First-principles data

We ran r²SCANh on K2SnSeTe (P21/m, No. 11) and found that its calculated direct band gap is 1.684 eV.

We ran DFT (r2SCAN) on Ca6Ga2O (Fm-3m, No. 225) and found that its electronic density of states near the Fermi level (within about 0.2 eV) is 1.019 states/eV per atom, its stiffness matrix element C11 is 33.13 GPa, its stiffness matrix element C12 is 41.06 GPa and its stiffness matrix element C44 is 35.54 GPa.

We ran DFT (r2SCAN) on chalcopyrite silver indium sulfide (-0.5% uniaxial strain along [110]) and found that its calculated direct band gap is 0.812 eV. In experiments on unstrained AgInS2 (chalcopyrite, I-42d), the band gap is 1.9 eV (direct, at unspecified low temperature, electroreflectance).

We ran DFT-PBEsol on TaNb3C4 (P21/m, No. 11) (at 3 GPa) and found that its a-axis lattice constant is 6.266 Å, its unit-cell edge length b is 4.443 Å, its unit-cell edge length c is 7.002 Å, its ρ_calc is 9.673 g/cc, its mean nearest-neighbour distance is 2.207 Å and its mean distance between the C site and its first-shell neighbors is 2.325 Å.

When Ta3Al2S6 (R32, No. 155) is calculated with DFT-PBEsol, the formation energy per atom is -0.94 eV/atom.

When Zn2MoO4 (C2/c, No. 15) (+1.2% uniaxial strain along [010]) is calculated with DFT (r2SCAN), the a-axis lattice constant is 7.857 Å, the unit-cell edge length b is 11.05 Å, the unit-cell edge length c is 4.777 Å, the ρ_calc is 5.154 g/cc, the mean nearest-neighbour distance is 1.863 Å and the shortest center-to-vertex distance in the Mo coordination polyhedron is 1.774 Å.

When Ag2SnP2 (P-3m1, No. 164) is calculated with DFT-PBEsol, the electronic density of states near the Fermi level (within about 0.2 eV) is 0.408 states/eV per atom.

We ran HSEsol on Ti4InN2S (P-6m2) (+1.2% biaxial strain in the (11-20) plane) and found that its calculated band-gap energy is 0.00 eV.

When XeC2O4F2 (C2/m, No. 12) is calculated with HSE12 (remark: doubtful), the harmonic mean of the directional hole effective masses is 4.760 m₀.

When CePtSi (P63/mmc, No. 194) (on the lattice of CeNiSi) is calculated with DFT-PBEsol, the electronic density of states near the Fermi level (within about 0.2 eV) is 1.045 states/eV per atom, the Voigt–Reuss–Hill shear modulus is 55.28 GPa, the E_Hill is 151.3 GPa, the stiffness matrix element C11 is 334.6 GPa, the stiffness matrix element C12 is 223.2 GPa and the stiffness matrix element C13 is 147.7 GPa.

We ran DFT-PBEsol on VRuCo2 (P4/mmm, No. 123) and found that its volume is 11.4 Å³ per atom.

We ran GW (G0W0@PBE) on GaAl2P3 (P3m1, No. 156) and found that its calculated band-gap energy is 2.23 eV.

When Si5Ge4Sn (Imm2, No. 44) (-2.4% uniaxial strain along [001]) is calculated with hybrid DFT (HSE06), the first-shell Si bond distance (max.) is 2.534 Å and the avg. transverse strain εT is 0.667 %.

When VFeNi2 (P4/mmm, No. 123) (-0.5% biaxial strain in the (001) plane) is calculated with DFT-PBEsol (remark: doubtful), the volume is 10.8 Å³ per atom.

When ZrAu3 (Pmmn) (+1.5% biaxial strain in the (010) plane) is calculated with DFT (LDA), the electronic density of states near the Fermi level (within about 0.2 eV) is 0.528 states/eV per atom.

We ran SevenNet-l3i5 (machine-learned potential) on KYIn2I6 (R3, No. 146) and found that its Voigt–Reuss–Hill shear modulus is 1.83 GPa, its E_Hill is 4.85 GPa, its stiffness matrix element C11 is 7.93 GPa, its stiffness matrix element C12 is 4.56 GPa, its stiffness matrix element C13 is 3.64 GPa and its stiffness matrix element C33 is 4.46 GPa.

We ran DFT (r2SCAN) on RuNi2Ge4 (R-3m, No. 166) and found that its ρ_calc is 8.087 g/cc, its mean nearest-neighbour distance is 2.426 Å, its a-axis lattice constant is 3.722 Å, its unit-cell edge length c is 26.13 Å and its Ru-site bond length averaged over the 8 nearest neighbours is 2.544 Å.

We ran PBEsol+U on Sr2CrNbO6 (Fm-3m) (spins ferromagnetic) and found that its magnetic moment is 0.30 μB/atom.

We ran DFT (LDA) on WAu3 (P63/mmc, No. 194) and found that its calculated band-gap energy is 0.00 eV.

When FePt2Ag (P4/mmm) is calculated with N12, the formation energy per atom is -0.11 eV/atom.

We ran rev-vdW-DF2 on ScSb3Se6 (R-3m, No. 166) (-0.5% biaxial strain in the (0001) plane) (remark: doubtful: the gap is so narrow that the bands may be crossed or inverted) and found that its calculated direct band gap is 0.126 eV.

We ran SOGGA on Sr2CaPBi (P4/mmm, No. 123) (at 3 GPa) and found that its volume is 32.2 Å³ per atom.

We ran DFT (r2SCAN) on tetragonal rutile vanadium dioxide (+2.4% shear strain between [110] and [001]) and found that its mean nearest-neighbour distance is 1.906 Å, its shortest center-to-vertex distance in the V coordination polyhedron is 1.899 Å and its first-shell V bond distance (max.) is 1.930 Å.

When KBaP (F-43m, No. 216) is calculated with DFT (LDA), the lowest optical phonon frequency at Γ (imaginary shown as negative) is 118.1 1/cm and the birefringence (ne − no) is 0.000.

When Zr4MoN4 (I4/m, No. 87) (+1.5% biaxial strain in the (001) plane, other dimensions held) is calculated with DFT-PBEsol, the calculated band-gap energy is 0.00 eV.

When Cu3TaS3Te (R3m) (+2% uniaxial strain along [1-100], other dimensions held) is calculated with rev-vdW-DF2, the calculated band-gap energy is 1.60 eV.

When Ni5GaP (P4/mmm, No. 123) (-1% biaxial strain in the (100) plane) is calculated with HSE03, the electronic density of states near the Fermi level (within about 0.2 eV) is 0.107 states/eV per atom, the elastic strain energy is 2.158 meV per atom and the ⟨σ∥⟩ (tension positive) is -3.115 GPa.

When Ne (neon) (Im-3m, No. 229) (+3% biaxial strain in the (001) plane) is calculated with HSE06+D3, the ρ_calc is 1.847 g/cc. In the lab, unstrained Ne (fcc, Fm-3m) shows a density of 1.51 g/cm³.

When Cd2CoSn (P63/mmc, No. 194) is calculated with SevenNet-l3i5 (machine-learned potential), the formation energy per atom is 0.11 eV/atom.

When RuCu2 (Cmcm) is calculated with r²SCAN+rVV10 (remark: doubtful: it includes the strain energy of another functional's geometry), the formation energy per atom is 0.28 eV/atom.

We ran SCAN on Mo3PtNi2 (Cmmm, No. 65) (on the lattice of Fe3PtNi2) and found that its calculated band-gap energy is 0.00 eV.

When BaLaTi2N5 (P4/mmm, No. 123) (+1.5% uniaxial strain along [001]) is calculated with DFT (r2SCAN), the electronic density of states near the Fermi level (within about 0.2 eV) is 0.570 states/eV per atom, the elastic strain energy is 1.820 meV per atom and the σ_uniaxial (tensile > 0) is 2.877 GPa.